formula  method  remark  result
amorphous Si–Mg–Sc–O–N (20.1 at.% Si, 11.3 at.% Mg, 8.9 at.% Sc, 49.6 at.% O and 10.2 at.% N)  a learned potential  -  ρ 2.909 g cm⁻³; atom density 80.630 atoms/nm³; cation coordination number (average) 4.611
amorphous Zr–Si–O (17 at.% Zr, 16.3 at.% Si and 66.7 at.% O)  r2SCAN+rVV10  a learned potential made the glass; this method failed its lab check; its conductivities tend to be low  Allen-Feldman thermal conductivity at 300 K 0.800 W/(m K); thermal diffusivity a (T = 300 K) 0.382 mm²/s